Calculated properties

With DFT-HSE06, we obtain for SnSrSSe in P4/mmm (in the unit cell of SrPbSSe) a nearest-neighbor distance averaged over all atoms of 3.046 Å and a ⟨dNN⟩ (Sn site, 6-fold coordination) of 3.058 Å.
With DFT-r2SCAN, we obtain for La2Si2O7 in C2/m (on the lattice of La2Ti2O7) a nearest-neighbor distance averaged over all atoms of 1.809 Å and a ⟨dNN⟩ (Si site, 4-fold coordination) of 1.666 Å.
Calculations on OsCa2O6 in P-3 (in the unit cell of Sr2OsO6) with DFT-r2SCAN yield a nearest-neighbor distance averaged over all atoms of 1.968 Å and a ⟨dNN⟩ (Ca site, 12-fold coordination) of 2.801 Å.
With DFT-r2SCAN, we obtain for Cd2SnRb2Te4 in C2/m (in the unit cell of Rb2SnZn2Te4) a nearest-neighbor distance averaged over all atoms of 3.021 Å and a ⟨dNN⟩ (Cd site, 4-fold coordination) of 2.858 Å.
With DFT-r2SCAN, we obtain for VS in P-6m2 (in the unit cell of NbS) a nearest-neighbor distance averaged over all atoms of 2.524 Å and a ⟨dNN⟩ (V site, 6-fold coordination) of 2.524 Å.
With DFT-r2SCAN, we obtain for AlGa3As2Sb2 in Pmm2 (in the unit cell of Ga3AlP2Sb2) a nearest-neighbor distance averaged over all atoms of 2.481 Å and a ⟨dNN⟩ (As site, 4-fold coordination) of 2.452 Å.
Calculations on Th2NAsO in P3m1 (under biaxial strain of +1.5% in the (0001) plane, other dimensions fixed) with DFT-r2SCAN yield a nearest-neighbor distance averaged over all atoms of 2.502 Å, a distance from arsenic to the closest atom in its first coordination shell of 3.062 Å and a longest As–neighbour distance in the first coordination sphere of 3.626 Å.
Calculations on InCu2Sn4 in R-3m (on the lattice of AgCu2Sn4) with DFT-r2SCAN yield a nearest-neighbor distance averaged over all atoms of 2.694 Å and a ⟨dNN⟩ (In site, 8-fold coordination) of 2.935 Å.
Calculations on SrO in P6_3/mmc (in the unit cell of BaO) with DFT-r2SCAN yield a nearest-neighbor distance averaged over all atoms of 2.619 Å and a ⟨dNN⟩ (Sr site, 5-fold coordination) of 2.687 Å.
With DFT-HSE06, we obtain for AgKSe in P4/nmm (applied [001]–[110] shear of +1.8%) a nearest-neighbor distance averaged over all atoms of 2.982 Å, a distance from selenium to the closest atom in its first coordination shell of 2.804 Å and a longest Se–neighbour distance in the first coordination sphere of 2.814 Å.
With DFT-r2SCAN, we obtain for IrRuMnNb in F-43m (under biaxial strain of +1% in the (111) plane, other dimensions fixed) a nearest-neighbor distance averaged over all atoms of 2.692 Å, a distance from iridium to the closest atom in its first coordination shell of 2.694 Å and a longest Ir–neighbour distance in the first coordination sphere of 2.718 Å.
With DFT-HSE06, we obtain for Zn3PbS2Se2 in Pm (in the unit cell of HgZn3S2Se2) a nearest-neighbor distance averaged over all atoms of 2.372 Å and a ⟨dNN⟩ (Pb site, 4-fold coordination) of 2.767 Å.
Calculations on AsTe2 in C2/m (applied [001]–[010] shear of +1.5%) with DFT-r2SCAN yield a nearest-neighbor distance averaged over all atoms of 2.683 Å, a distance from tellurium to the closest atom in its first coordination shell of 2.612 Å and a longest Te–neighbour distance in the first coordination sphere of 3.252 Å.
Calculations on Ga3SbN3As in P3m1 (in the unit cell of Ga3AlN3As) with DFT-r2SCAN yield a nearest-neighbor distance averaged over all atoms of 1.967 Å and a ⟨dNN⟩ (Sb site, 3-fold coordination) of 2.145 Å.
With DFT-r2SCAN, we obtain for Al2PBi in I-42d (under uniaxial strain of +3% in the [001] direction, other dimensions fixed) a nearest-neighbor distance averaged over all atoms of 2.505 Å, a distance from bismuth to the closest atom in its first coordination shell of 2.744 Å and a longest Bi–neighbour distance in the first coordination sphere of 2.744 Å.
With DFT-HSE06, we obtain for Mg2CdZn2Se5 in R3m (on the lattice of Mg2CdZn2S5) a nearest-neighbor distance averaged over all atoms of 2.412 Å and a ⟨dNN⟩ (Se site, 4-fold coordination) of 2.433 Å.
With DFT-PBEsol, we obtain for GaYZnSe2STe in P1 (in the unit cell of ZnInGaSe2STe) a nearest-neighbor distance averaged over all atoms of 2.406 Å and a ⟨dNN⟩ (Y site, 4-fold coordination) of 2.719 Å.
With DFT-r2SCAN, we obtain for GaInCu2Te4 in I-4 (under biaxial strain of +2.25% in the (110) plane, other dimensions fixed) a nearest-neighbor distance averaged over all atoms of 2.653 Å, a distance from copper to the closest atom in its first coordination shell of 2.610 Å and a longest Cu–neighbour distance in the first coordination sphere of 2.643 Å.
Calculations on NiCoLa2O6 in R-3 (applied [11-20]–[1-100] shear of +2.4%) with DFT-r2SCAN yield a nearest-neighbor distance averaged over all atoms of 2.011 Å, a distance from cobalt to the closest atom in its first coordination shell of 1.886 Å and a longest Co–neighbour distance in the first coordination sphere of 1.901 Å.
Calculations on ilmenite-type ZnGeO3 in R-3 (+2.4% biaxial strain in the (0001) plane, other dimensions held) with DFT-r2SCAN yield a nearest-neighbor distance averaged over all atoms of 1.926 Å, a distance from zinc to the closest atom in its first coordination shell of 2.019 Å and a longest Zn–neighbour distance in the first coordination sphere of 2.019 Å.
With DFT-r2SCAN, we obtain for BiGaSr2O6 in C2/m (in the unit cell of Sr2AuBiO6) a nearest-neighbor distance averaged over all atoms of 2.075 Å and a ⟨dNN⟩ (Ga site, 4-fold coordination) of 1.901 Å.
Calculations on Al3RuMo2 in P6_3/mmc (in the unit cell of Nb2RuAl3) with DFT-r2SCAN yield a nearest-neighbor distance averaged over all atoms of 2.571 Å and a ⟨dNN⟩ (Mo site, 16-fold coordination) of 3.015 Å.
With DFT-PBEsol, we obtain for Zr3NbN4 in Pmmm (in the unit cell of HfZr3N4) a nearest-neighbor distance averaged over all atoms of 2.260 Å and a ⟨dNN⟩ (Nb site, 6-fold coordination) of 2.266 Å.
Calculations on NiAs-type IrSn in P63/mmc (+1.5% biaxial strain in the (11-20) plane, other dimensions held) with DFT-r2SCAN yield a nearest-neighbor distance averaged over all atoms of 2.725 Å, a distance from iridium to the closest atom in its first coordination shell of 2.725 Å and a longest Ir–neighbour distance in the first coordination sphere of 2.857 Å.